DFT results

reaction Al(CH3)2Cl* → Al(CH3)2* + Cl* on Al-terminated RuAl(100) precovered with 2.5 Me-amd per nm², 1.61 nm² cell, Me-amd: N,N'-dimethylacetamidinate
functional: harmonic transition-state theory on rev-vdW-DF2
remark: this method missed its lab check on clean surfaces' barriers; the saddle has no imaginary mode on a rigid slab; the layer rearranges into a higher form than its reference, and a lower one may exist; any barrier to entering the layer is left out; may be too fast, as any rise to the separated fragments isn't counted
log10 of the unblocked reaction probability per gas-surface encounter at 300 °C (no blocking by the layer): 0.0